Calculated properties

single Pt adatom at a square-microfacet (A-type) step on the Hf(0001) surface; transition-state theory on RPBE with PBEsol's prefactor (remark: the same calculation in r2SCAN+rVV10 missed its lab check on barriers; the program warned about an electronic state; the slab's magnetism may be an artefact); rate per path of hopping along the step's foot (25 °C): 12 s⁻¹; rate per path of hopping along the step's foot (100 °C): 2200 s⁻¹; rate per path of hopping along the step's foot (250 °C): 850000 s⁻¹; rate per path of hopping along the step's foot (400 °C): 2.3e+07 s⁻¹
single Ag adatom at a square-microfacet (A-type) step on the Ti(0001) surface; transition-state theory on RPBE with PBEsol's prefactor (remark: the same calculation in r2SCAN+rVV10 missed its lab check on barriers); rate per path of hopping along the step's foot (25 °C): 2.2e+09 s⁻¹; rate per path of hopping along the step's foot (100 °C): 8.5e+09 s⁻¹; rate per path of hopping along the step's foot (250 °C): 4e+10 s⁻¹; rate per path of hopping along the step's foot (400 °C): 9.6e+10 s⁻¹
Pd/Rh(100), single adatom at a close-packed step; transition-state theory on PBEsol (remark: the same calculation in r2SCAN+rVV10 missed its lab check on barriers); rate per path of hopping along the step's foot (25 °C): 1500 s⁻¹; rate per path of hopping along the step's foot (100 °C): 120000 s⁻¹; rate per path of hopping along the step's foot (250 °C): 1.7e+07 s⁻¹; rate per path of hopping along the step's foot (400 °C): 2.7e+08 s⁻¹
a single Hf adatom at a close-packed step of Au(100); transition-state theory on r2SCAN+rVV10 (remark: this method missed its lab check on barriers; the adatom is metastable, as it's lower once it enters or rearranges the surface; the prefactor is assumed, and may be tenfold off); rate per path of hopping along the step's foot (25 °C): 4.2e+07 s⁻¹; rate per path of hopping along the step's foot (100 °C): 5.7e+08 s⁻¹; rate per path of hopping along the step's foot (250 °C): 1.2e+10 s⁻¹; rate per path of hopping along the step's foot (400 °C): 7.2e+10 s⁻¹
single Mg adatom at a square-microfacet (A-type) step on the Ru(0001) surface; transition-state theory on RPBE with PBEsol's prefactor (remark: the same calculation in r2SCAN+rVV10 missed its lab check on barriers); rate per path of hopping along the step's foot (25 °C): 9.2e+07 s⁻¹; rate per path of hopping along the step's foot (100 °C): 8e+08 s⁻¹; rate per path of hopping along the step's foot (250 °C): 9.4e+09 s⁻¹; rate per path of hopping along the step's foot (400 °C): 3.7e+10 s⁻¹
a single Mg adatom at an A step (with a square microfacet) of Zn(0001); transition-state theory on PBEsol with r2SCAN+rVV10's prefactor (remark: the same calculation in r2SCAN+rVV10 missed its lab check on barriers; only a scale, as the barrier is under 3 kT); rate per path of hopping along the step's foot (100 °C): 2.1e+11 s⁻¹; rate per path of hopping along the step's foot (250 °C): 4.6e+11 s⁻¹; rate per path of hopping along the step's foot (400 °C): 7.1e+11 s⁻¹
single Ti adatom at a square-microfacet (A-type) step on the Pd(111) surface; transition-state theory on PBEsol (remark: the same calculation in r2SCAN+rVV10 missed its lab check on barriers; the adatom is metastable, as it's lower once it enters or rearranges the surface); rate per path of hopping along the step's foot (25 °C): 24 s⁻¹; rate per path of hopping along the step's foot (100 °C): 4500 s⁻¹; rate per path of hopping along the step's foot (250 °C): 1.8e+06 s⁻¹; rate per path of hopping along the step's foot (400 °C): 4.9e+07 s⁻¹
Au/Ir(100), single adatom at a close-packed step; transition-state theory on PBEsol with r2SCAN+rVV10's prefactor (remark: the same calculation in r2SCAN+rVV10 missed its lab check on barriers); rate per path of hopping along the step's foot (25 °C): 53000 s⁻¹; rate per path of hopping along the step's foot (100 °C): 1.9e+06 s⁻¹; rate per path of hopping along the step's foot (250 °C): 1.1e+08 s⁻¹; rate per path of hopping along the step's foot (400 °C): 1.1e+09 s⁻¹
single Ir adatom at a square-microfacet (A-type) step on the Pt(111) surface; transition-state theory on PBEsol (remark: the same calculation in r2SCAN+rVV10 missed its lab check on barriers; functionals disagree on its spin); rate per path of hopping along the step's foot (25 °C): 5.5e-07 s⁻¹; rate per path of hopping along the step's foot (100 °C): 0.0033 s⁻¹; rate per path of hopping along the step's foot (250 °C): 67 s⁻¹; rate per path of hopping along the step's foot (400 °C): 16000 s⁻¹
Ag/V(110), single adatom at a close-packed step; transition-state theory on r2SCAN+rVV10 with PBEsol's prefactor (remark: this method missed its lab check on barriers); rate per path of hopping along the step's foot (25 °C): 1.1e+10 s⁻¹; rate per path of hopping along the step's foot (100 °C): 3e+10 s⁻¹
single Bi adatom at a square-microfacet (A-type) step on the Al(111) surface; transition-state theory on PBEsol with r2SCAN+rVV10's prefactor (remark: the same calculation in r2SCAN+rVV10 missed its lab check on barriers); rate per path of hopping along the step's foot (25 °C): 5.7e+06 s⁻¹; rate per path of hopping along the step's foot (100 °C): 7e+07 s⁻¹; rate per path of hopping along the step's foot (250 °C): 1.2e+09 s⁻¹; rate per path of hopping along the step's foot (400 °C): 5.9e+09 s⁻¹
a single Sn adatom at a close-packed step of Ni(100); transition-state theory on r2SCAN+rVV10 with RPBE's prefactor (remark: this method missed its lab check on barriers); rate per path of hopping along the step's foot (25 °C): 630000 s⁻¹; rate per path of hopping along the step's foot (100 °C): 1.3e+07 s⁻¹; rate per path of hopping along the step's foot (250 °C): 4e+08 s⁻¹; rate per path of hopping along the step's foot (400 °C): 2.7e+09 s⁻¹
Cr/Ag(100), single adatom at a close-packed step; transition-state theory on r2SCAN+rVV10 (remark: this method missed its lab check on barriers); rate per path of hopping along the step's foot (25 °C): 4e+07 s⁻¹; rate per path of hopping along the step's foot (100 °C): 3.9e+08 s⁻¹; rate per path of hopping along the step's foot (250 °C): 5.2e+09 s⁻¹; rate per path of hopping along the step's foot (400 °C): 2.2e+10 s⁻¹
single Ru adatom at a square-microfacet (A-type) step on the Os(0001) surface; transition-state theory on PBEsol with r2SCAN+rVV10's prefactor (remark: the same calculation in r2SCAN+rVV10 missed its lab check on barriers); rate per path of hopping along the step's foot (25 °C): 2.8e-13 s⁻¹; rate per path of hopping along the step's foot (100 °C): 3.5e-08 s⁻¹; rate per path of hopping along the step's foot (250 °C): 0.024 s⁻¹; rate per path of hopping along the step's foot (400 °C): 40 s⁻¹
individual Fe adatom at the Cu(111) B-step with triangular microfacets; transition-state theory on RPBE with r2SCAN+rVV10's prefactor (remark: the same calculation in r2SCAN+rVV10 missed its lab check on barriers); rate per path of hopping along the step's foot (25 °C): 1.2e+06 s⁻¹; rate per path of hopping along the step's foot (100 °C): 2.3e+07 s⁻¹; rate per path of hopping along the step's foot (250 °C): 6.8e+08 s⁻¹; rate per path of hopping along the step's foot (400 °C): 4.4e+09 s⁻¹